{"formula": "methylated amorphous SiO2 as a model for SiOCH, with 2.8 Si–CH3 nm⁻² and 1.4 OH nm⁻²", "case": "reaction O-[C5H15N2Si]* + Ru(EtCp)2 → O-Ru(EtCp)* + [C5H15N2Si]EtCp (Ru(EtCp)2 = bis(ethylcyclopentadienyl)ruthenium) at a full inhibitor layer of tris(dimethylamino)(methyl)silane (bound by SiMe(NMe2)3 + H* → SiC5H15N2* + C2H7N; 0.7 per nm²), at a gas pressure of 10 Pa, in a 1.45 nm² simulation cell", "xc": "transition-state theory on ωB97M-V//r2SCAN+rVV10", "remark": "not checked against measurements; from a constrained structure, not a true saddle; one patch of a glass that a learned potential made; the final products' energy is unknown; the slab may have a lower form; with estimated vibrations", "common logarithm of the net per-site reaction rate in s⁻¹ at 150 °C, competition from other reactions ignored": -44.2, "common logarithm of the net per-site reaction rate in s⁻¹ at 250 °C, competition from other reactions ignored": -36.0, "common logarithm of the net per-site reaction rate in s⁻¹ at 350 °C, competition from other reactions ignored": -30.4}